Calculated properties

We ran LDA on the point defect Ga(Si) in thortveitite-type scandium pyrosilicate (1 in 6) and found that its total spin magnetic moment of the cell is 1 μ_B and its largest atomic spin magnetic moment is 0.385 μ_B.
We ran HSE06@PBE on a GeSi2N4(001) slab (P2_1/m) (13.6 Å film) and found that its electron affinity is 3.6 eV.
We ran r²SCAN on the neutral point defect V(C) (site 1 of 5) in Nb2Ta2HfC5 (Cm) (30-atom cell, from the pure elements) and found that its defect formation energy is 0.8 eV.
When a 2D sheet of AlN (aluminium nitride) is calculated with LDA, the electron affinity is 2.6 eV.
When Ge2SnSiO8 (P1) is calculated with MACE-MPA-0 (machine-learned potential), the enthalpy of formation is -2.0 eV/atom.
We ran r2SCAN+D3(BJ) on a sheet of In4TeSeS2 (Pm) (2 layers) and found that its mean nearest-neighbor separation is 2.613 Å, its separation of the outermost nuclei along the surface normal is 13.93 Å and its average spacing between neighboring layers is 8.496 Å.
We ran PET-MAD-S 1.6+D3(BJ) (machine-learned potential) on a VNbO5(100) slab (Pmn2_1) (5.6 Å film) and found that its γ_surf is 0.7 J/m^2.
We ran rev-vdW-DF2 on a 2D sheet of SnCuS2 (P4mm) (3 layers) and found that its mean nearest-neighbor separation is 2.428 Å, its separation of the outermost nuclei along the surface normal is 9.235 Å and its average spacing between neighboring layers is 3.792 Å.